* C (No. 227), Cu at a substitutional site (Cu_C), most stable configuration of each charge state: HSE06 E_f(strained) − E_f(unstrained) for q = -1 at E_F = E_VBM, hydrostatic ΔV/V_0 = -1.5% 408 meV, E_f(strained) − E_f(unstrained) for q = -1 at E_F = E_VBM, hydrostatic ΔV/V_0 = +1.5% -400 meV, formation energy shift for q = -1 at E_F = E_V under -2% in-plane biaxial strain on (001), energetically preferred orientation 600 meV, formation energy shift for q = -1 at E_F = E_V under +2% in-plane biaxial strain on (001), energetically preferred orientation -1309 meV, change in defect formation energy at -1% strain under uniaxial stress along [110] for charge state -1, most favorable orientation, Fermi level at the VBM 131 meV, change in defect formation energy at +1% strain under uniaxial stress along [110] for charge state -1, most favorable orientation, Fermi level at the VBM -402 meV
* SiBr2Cl* → SiBrCl* + Br* on the Si-terminated tetragonal WSi2(112) surface: harmonic transition-state theory on r2SCAN+rVV10//rev-vdW-DF2 (remark: the same calculation in rev-vdW-DF2 missed its lab check on barriers) log10(k_f/s⁻¹) at 200 °C 11.0, log10(k_f/s⁻¹) at 300 °C 11.3, log10(k_f/s⁻¹) at 400 °C 11.4, 300 °C reverse rate constant per site at unit coverages, log10(k/s⁻¹) 6.4
* first intermediate in the aqueous cleavage of the Si-Sb bond of SiH2(OH)-SbH2 (a cluster model of antimony-doped silicon) by HF2⁻, 3 further explicit waters, etchant at 1 mol/L, associative path; at this point: adduct: B3LYP-D4/C-PCM d(Si–Sb) for the bond to the leaving group 2.620 Å, Si–F distance to the incoming group 1.768 Å, angle θ between the newly formed bond and the bond to the leaving group (LG) 90 degrees
* isolated slab with 12 metal-atom layers built from bulk P21/c HfO2 in the (001) orientation, pristine surface: one-shot HSE06 on r2SCAN+rVV10 orbitals and geometries (remark: not checked against measurements; the k-mesh can miss a band edge) electron affinity measured from the bulk E_C to the mean of the two surface vacuum levels 2.72 eV
* Si(nPr)Cl3 adsorbed on Ru(0001), with a quarter layer of O in hcp hollows (2×2), coverage 0.99 per nm², reacted: split into SiC3H7Cl (on O and Ru) and 2 × Cl (on Ru), 2 Si-Cl bonds opened: rev-vdW-DF2 (remark: not checked against measurements; other products may be lower) energy of reactive adsorption from the gas phase, negative for exothermic adsorption -2.56 eV
* Si, Y interstitial (Y_i), charge +2, spin 1/2, about C3v symmetry, nucleus: Y with 10 Si at 2.55 to 2.87 Å, part of the defect and with the most spin: HSE06 (remark: hardly checked against measurements for such a metal; the orbital term is left out, and may be large; the isotropic part lacks core polarization) smallest-magnitude principal component of A(⁸⁹Y) 2.08 MHz, ⁸⁹Y HFC principal value (middle in magnitude) 2.08 MHz, ⁸⁹Y principal hyperfine coupling constant (largest in magnitude) -3.62 MHz
* interstitially incorporated O2 molecule in amorphous indium-gallium oxide (In:Ga molar ratio of 1:1), E_F = E_CBM, with respect to O2(g), site bordering a void, geometry at charge 0: spin-triplet O2, both O atoms without metal bonds: HISS (remark: a learned potential made the glass; not checked against measurements, and a related check on crystals missed; without dispersion; one site in one model) formation energy at charge 0 0.87 eV, formation energy at charge -1 0.05 eV, formation energy at charge -2 -0.01 eV
* amorphous AlN with one added Ru atom, net charge 0, mean of the cells: r2SCAN (remark: a learned potential made the glass) QTAIM charge of Ru at the start of migration -0.57 e, total spin moment at the initial state (IS) of the hop 1.3 μ_B, minimum Ru–neighbour separation at the beginning of the migration path 1.98 Å, strain energy of the glass in the initial state of migration 3.43 eV
* adsorbate-free W(110), Si atom (in C3H9Si; bonded to 3 C, and to 3 W of the surface) of reacted SiHMe3 (split into C3H9Si (on W) and H (on W)), at a coverage of 0.88/nm²: RPBE ΔSCF on r2SCAN+rVV10 geometries (remark: not checked against measurements; other products may be lower) core-level Si 2p3/2 binding-energy shift (relative to Si bonded to H and 3 C in gaseous SiHMe3, after adding the adsorbate-free surface's work function) -1.34 eV
* amorphous SiO2 with 4.1 OH per nm², AlCl3 adsorbed, 1.45 nm² cell: optB88-vdW//r2SCAN+rVV10 (remark: not checked against measurements; one patch of a glass that a learned potential made; the reference surface relaxed to a lower form; the slab has a lower form) ΔE_ads for the molecularly adsorbed state (negative = stable) -1.81 eV
* alpha-MoTe2, Nb on the Mo site (Nb_Mo): r2SCAN+rVV10 with HSE06 band edges + a hydrogenic model with r2SCAN's band mass (remark: less sure for a partly filled d or f shell; this method missed its lab check) (0/-) charge transition level above the VBM 0.08 eV, (0/-) charge transition level below the CBM 1.11 eV
* adsorbed COOH on Mo(110) with preadsorbed Cl at 8.9 atoms/nm², 1.12 nm² of surface per periodic cell: optB88-vdW//rev-vdW-DF2 (remark: the same calculation in rev-vdW-DF2 missed its lab check on clean surfaces; the layer rearranges into a higher form than its reference, and a lower one may exist) formation energy relative to H2O(g), CH4(g) and H2(g) 2.07 eV, weakening of adsorption relative to the clean surface (positive if weaker) 1.56 eV
* monoclinic Ga2O3, Si–O complex (Si_Ga–O_i), charge 0, spin 1/2, on the Ga site with 4 O at a mean 1.84 Å, about C1 symmetry, nucleus: O with 1 Si at 1.76 Å, 2 Ga at 1.92 to 2.02 Å and 1 O at 2.01 Å, 2.01 Å from the atom with the most spin: DD-PBE0 on HSE06 geometries (remark: this charge is never the stable one) ¹⁷O A_iso -59.4 MHz, anisotropic part b of the ¹⁷O hyperfine interaction (A∥ = a_iso + 2b) -44.1 MHz, net unpaired spin inside the atomic Voronoi polyhedron 0.243 electrons
* an isolated pair of neutral C and Mo atoms, lowest electronic state found, head-on collision, by centre-of-mass energy: scalar-relativistic LDA (remark: not checked against measurements) distance of closest approach at 1 eV 1.247 Å, distance of closest approach at 3 eV 1.213 Å, distance of closest approach at 10 eV 1.128 Å, distance of closest approach at 30 eV 0.994 Å, distance of closest approach at 100 eV 0.802 Å, distance of closest approach at 300 eV 0.603 Å
* bixbyite In2O3 (Ia-3), Co on In's site, charge +1, spin 1/2, on the In site with 6 O at a mean 2.18 Å, about S6 symmetry, nucleus: In with 6 O at 2.11 to 2.22 Å, 3.82 Å from the atom with the most spin, mean of 6 alike: HSE06 (remark: the isotropic part lacks core polarization) principal ¹¹⁵In hyperfine coupling constant of smallest magnitude 33.6 MHz, intermediate-magnitude principal value of the ¹¹⁵In hyperfine tensor 33.9 MHz, ¹¹⁵In hyperfine A-tensor eigenvalue with the largest absolute value 35.8 MHz
* pristine α-Al2O3(0001), surface Al atom (bonded to 3 O, and to N of the adsorbate; 0.2 Å above the adsorbate-free surface's top heavy atom) beside intact adsorbed N2, at a coverage of 0.73/nm²: r2SCAN ΔSCF on r2SCAN+rVV10 geometries (remark: its calibration, in a metal, may not carry over) Al 2p3/2 binding energy (referenced to the vacuum level of the adsorbate-free surface, calibrated to one measured line) 78.99 eV
* β-Si3N4, As on the N site (As_N), charge -1, spin 1/2, on the N site with 3 Si at a mean 1.74 Å, about C1 symmetry, nucleus: Si with 4 N at 1.73 to 1.76 Å, 3.17 Å from the atom with the most spin: r2SCAN on HSE06 geometries (remark: this charge is never the stable one) net unpaired spin inside the atomic Voronoi polyhedron 0.022 electrons
* cubic AlP, Si on the Al site (Si_Al), net charge +1 e: r2SCAN Si displacement from the ideal lattice site 0.00 Å
* LaPtAl (No. 62), r²SCAN geometry, b < a < c setting: r2SCAN average carrier speed at the Fermi level 4.16 ×10⁵ m/s
* BaOs2P2 (I4/mmm), r2SCAN structure: r2SCAN + spin-orbit coupling specific Sharvin conductance, (001) plane 0.178 ×10¹⁵ S/m², specific Sharvin conductance, (100) plane 0.387 ×10¹⁵ S/m², specific Sharvin conductance, (110) plane 0.379 ×10¹⁵ S/m², specific Sharvin conductance, (101) plane 0.372 ×10¹⁵ S/m², specific Sharvin conductance, (111) plane 0.371 ×10¹⁵ S/m²
* substitutional Co on the Si site at the Si-terminated CoSi2(111)/Ru(0001) coincidence interface, interfacial area of 0.86 nm² per antisite, 7:13 surface-cell matching, rotated 5.2°, strains of 2% and 2% applied to Ru: PBEsol (remark: not checked against measurements; an idealized interface, with no sites tried inside the Ru; the antisite atom relaxes over 1 Å off that site) energy of the solute at its most stable segregation site minus that on a substitutional site in bulk CoSi2 -0.55 eV
* wurtzite GaN (P63mc), Sc on Ga's site next to a vacancy of N, net spin 0 μB at charge +3 and 1 μB at charge +2, in a metastable form at charge +2: HSE06 (remark: the pair isn't bound at some charges) (3+/2+) charge transition level above the VBM 0.45 eV, (3+/2+) charge transition level below the CBM 2.76 eV
* isolated Zn⁰–Sn⁰ atom pair, pair energy minus the sum of the isolated-atom energies, lowest state found: scalar-relativistic LDA (remark: not checked against measurements) interatomic potential energy U(r) at r = 2.2 Å -0.698 eV, interatomic potential energy U(r) at r = 2.4 Å -1.099 eV
* TiO2 in the rutile structure with Zr occupying 1 of the Ti sites in 8 formula units, pseudomorphic (110) layer, biaxial strain ε_∥ = +2%, sp. gr. Cm: PBEsol (remark: not checked against measurements; for one orientation of the dopants) strain energy relative to the unstrained cell 28.1 meV per formula unit, average in-plane stress (tensile positive) 6.3 GPa
* amorphous In-Ga-Zn-O (In:Ga:Zn = 2:1:1), O atom (bonded to 2 In and 1 Zn at 1.90 to 2.06 Å), pristine, quenched model 1: r2SCAN with semicore states (remark: such values missed their lab check; a learned potential made the glass) nuclear quadrupole coupling constant C_Q of ¹⁷O 4.76 MHz
* underdense amorphous InGaZnO4 of density 5.24 g/cm³, Zn atom (bonded to 3 O; to 4 O without the defect; 2.76 Å from the defect) at an O vacancy (charge +2; the missing O was bonded to 1 Ga and 3 Zn; nearest metals Zn at 1.8 Å, Ga at 2.0 Å, Zn at 2.8 Å, Zn at 2.8 Å and In at 3.5 Å): LAK on r2SCAN geometries (remark: such values missed their lab check; a learned potential made the glass; includes a lasting rearrangement of the glass) C_Q (e²qQ/h) of ⁶⁷Zn 58.8 MHz
* unsupported (100) slab of rutile SnO2 (space group P42/mnm) containing 6 cation layers, 2×1 in-plane cell, uptake of 2 HCl per face per 30 Å²: r2SCAN+rVV10 (remark: not checked against measurements) surface energy σ (mean of both faces, relative to the crystal and free HCl at 0 K) -0.35 J/m^2, total energy referenced to the bulk P42/mnm rutile phase and isolated HCl molecules (T = 0 K) -110.9 meV per cation, reaction energy per HCl taken up by the bare film (negative if exothermic) -1.928 eV
* aluminum-doped Si3Ge (P-4m2) with [Al_Ge] = 1.5×10²¹ cm⁻³ (12.5% of that sublattice), ordered-alloy model without spin-orbit coupling, periodic arrangement of neutral dopant atoms, undoped bulk r2SCAN cell dimensions: r2SCAN (remark: not checked against measurements) number of valence-band holes per acceptor 1
* conversion of H2O and Si(GeH3)2(SiH3)(SiH2OH) to SiH2(OH)2 and SiH(GeH3)2(SiH3) in an aqueous medium, in pure water, 1 M undissociated molecules, continuum solvation only: LC-ωPBE-D3(BJ)/SMD//B3LYP-D4 (remark: checked against only a few measurements) Δ_rG(25 °C) -87.3 kJ mol⁻¹
* adsorbate-free Al(111), C atom (in C8H10O2Ru; bonded to 3 C and Ru; one of 2 alike) of the adsorbed product of the step Ru(dmbd)(CO)3 → Ru(dmbd)(CO)2* + CO* (dmbd = 2,3-dimethylbutadiene), at a coverage of 0.91/nm²: r2SCAN+rVV10 (remark: the product may have lower forms) d_min(C–C) 1.42 Å, maximum C–C bond length 1.49 Å, r(C-Ru) 2.31 Å, z coordinate relative to the highest non-hydrogen atom of the slab without adsorbate 3.6 Å
* TiBr4 + HCOOH → Ti(HCOO)Br3 + HBr (gas-phase protonolysis): ωB97X-D3(BJ) Δ_rS(298 K, 1 bar) -4.7 J/(mol K), ΔZPVE from reactants to products -12.8 kJ mol⁻¹
* amorphous In-Ga-Zn-O (In:Ga:Zn = 1:3:2), Ga atom (neighbours O at 1.85, 1.88, 1.89, 2.07 and 2.10 Å; nearest metal Ga at 3.08 Å; 4.73 Å from the defect) at an O vacancy (charge +1; the missing O was bonded to 1 In and 2 Ga; nearest metals Ga at 1.8 Å, Ga at 1.9 Å, In at 2.7 Å, Zn at 3.4 Å and In at 3.5 Å): HSE06 on r2SCAN geometries (remark: not checked against measurements; a learned potential made the glass; this method's Ga and In couplings were 30 to 70% too small in two measured radicals; the isotropic part lacks core polarization; this form is never the stable one in HSE06) Ga-69 isotropic HFCC 56.0 MHz, smallest-magnitude principal value of the ⁶⁹Ga hyperfine tensor 51.8 MHz, intermediate-magnitude ⁶⁹Ga A-tensor principal component 52.2 MHz, ⁶⁹Ga hyperfine principal value (largest in magnitude) 64.1 MHz